{"compound": "InMe3 adsorbed on chlorinated rutile TiO2(110), with 2.6 terminal Cl and 2.6 bridging Cl per nm²", "system": "coverage 0.87 per nm², reacted: split into InCH3 (on Cl and O) and C2H6 (unbound), 2 In-C bonds opened and 1 C-C bond formed", "method": "rev-vdW-DF2//r2SCAN+rVV10", "remark": "not checked against measurements; depends on the slab's thickness; other products may be lower", "reactive adsorption energy relative to the gas-phase molecule (negative = exothermic) [eV]": -2.90}